r2SCAN+U+rVV10 predicts that CsDyMnBr6 (P312) has a valence-band hole effective mass within the ab plane of 6.3 m₀ and an effective mass of holes in the c direction of 12 m₀.

r2SCAN+rVV10 predicts that Tl2RuCl4F2 (C2/m) has a hole eff. mass (8° from a) of 1.7 m₀, a hole effective mass along the b axis of 5.2 m₀ and a hole effective mass at 8° from the normal to the ab plane of 7.6 m₀.

r²SCAN gives Sr6Sn2O (P2_1/c) a m* of holes at 3° from the normal to (100) of 2.7 m₀, a hole effective mass at 3° from the c axis of 2.8 m₀ and a hole effective mass along the b axis of 2.9 m₀.

r2SCAN+U predicts that Ca2MnPtO6 (C2/m) has a hole effective mass along the b axis of 1.7 m₀, a hole effective mass at 4° from the c axis of 2.5 m₀ and a m* of holes at 4° from the normal to (100) of 5.8 m₀.

r2SCAN+rVV10 predicts that Ag2MgGeSe4 (I-4) has a valence-band hole effective mass within the ab plane of 1.2 m₀ and an effective mass of holes in the c direction of 0.64 m₀.

r²SCAN gives K3Ho2ScO6 (C2/m) a hole mass along the a-axis of 1.5 m₀, a hole effective mass along the b axis of 1.6 m₀ and a hole effective mass perpendicular to the ab plane of 7.7 m₀.

r²SCAN gives Fr2NaCrH6 (P-3m1) a valence-band hole effective mass within the ab plane of 48 m₀.

r2SCAN+rVV10 gives C18H12Br2N2Pd (P-1) a hole eff. mass (3° from [1−10]) of 7.9 m₀, a hole eff. mass (10° from [110]) of 9.7 m₀ and a hole effective mass at 10° from the normal to the ab plane of 40 m₀.

r2SCAN+U gives CaMo2O(PO4)2 (Pnma) a hole effective mass along the b axis of 1.2 m₀ and an effective mass of holes in the c direction of 24 m₀.

r2SCAN+U+rVV10 predicts that NaCdMnCl5 (C2/c) has a hole effective mass along [101] of 2.9 m₀, a hole eff. mass (6° from [10−1]) of 12 m₀ and a hole effective mass along the b axis of 21 m₀.

r2SCAN+U predicts that LiNi2AtO6 (R3) has a valence-band hole effective mass within the ab plane of 8.8 m₀ and an effective mass of holes in the c direction of 14 m₀.

r2SCAN+rVV10 predicts that C2H2CdIN3S (Pbcn) has an effective mass of holes in the c direction of 4.8 m₀, a hole effective mass along the b axis of 21 m₀ and a hole mass along the a-axis of 40 m₀.